Q: What does rev-vdW-DF2 give for the In_Ni defect at a site 1.7 Å under the (100) surface of ferromagnetically ordered Ni?
A: The In height above the topmost atoms of the clean surface is -1.61 angstrom, the In offset from the lattice site is 0.09 angstrom, the r(In–nearest Ni) is 2.52 angstrom, the In Bader charge is 0.52 e, the change in slab magnetic moment is -2.4 Bohr magnetons and the largest atomic displacement in the host lattice is 0.20 angstrom.